molybdenum phosphide [P6_3/mmc] by revPBE => density of states within about 0.2 eV of the Fermi level 0.427 states/eV per atom, mean Fermi velocity 6.010 10⁵ m/s
zirconium diphosphide [Pnma], (010) facet, t_film = 3.5 Å by DFT (PBEsol) => density of states within about 0.2 eV of the Fermi level 0.316 states/eV per atom
WMoN2 [Imm2], (100) surface, 4.3 Å film by r2SCAN meta-GGA => density of states within about 0.2 eV of the Fermi level 0.661 states/eV per atom
NiAg [P-6m2], (11-20) surface, 6.7 Å film by DFT (PBEsol) (remark: doubtful) => density of states within about 0.2 eV of the Fermi level 1.214 states/eV per atom, largest spin moment on one atom 0.583 μB
HfSTe [P6_3mc], free-standing 2D crystal, 2 layers thick by PBE+D3(BJ) => density of states within about 0.2 eV of the Fermi level 0.302 states/eV per atom
MoW4 [Fmmm] by DFT (PBE) => density of states within about 0.2 eV of the Fermi level 0.477 states/eV per atom
PtFe3, slab cut parallel to the (111) plane, ~9 Å thick, outermost Fe replaced by Cu by DFT (PBE) (remark: doubtful) => density of states within about 0.2 eV of the Fermi level 0.928 states/eV per atom, spin polarisation near the Fermi level -59.17 %
D019 SnNi3 by DFT (PBE) (remark: doubtful) => density of states within about 0.2 eV of the Fermi level 0.584 states/eV per atom